{"formula": "NH3(a) → NH2(a) + H(a) on the Mo(321) surface with a preadsorbed iodine density of 6.3 atoms/nm²", "case": "surface cell area 1.11 nm²", "xc": "optB88-vdW//rev-vdW-DF2", "remark": "the same calculation in rev-vdW-DF2 missed its lab check on clean surfaces' barriers; the barrier may be too high, as the path starts above the reactants' lowest state; the layer rearranges into a higher form than its reference, and a lower one may exist", "energy barrier for the surface reaction from the adsorbed initial state [eV]": 1.21, "transition-state energy relative to the separately adsorbed products [eV]": 1.85, "ΔE_TS relative to the clean surface (gas-phase reference for both) [eV]": 0.68}
{"formula": "HCOOH* → COOH* + H* on Rh(111) with 2.5 Me-amd per nm²", "case": "1.57 nm² cell, Me-amd: N,N'-dimethylacetamidinate", "xc": "optB88-vdW//rev-vdW-DF2", "remark": "the same calculation in rev-vdW-DF2 missed its lab check on clean surfaces' barriers; the barrier may be too high, as the path starts above the reactants' lowest state", "energy barrier for the surface reaction from the adsorbed initial state [eV]": 0.47, "transition-state energy relative to the separately adsorbed products [eV]": 1.07}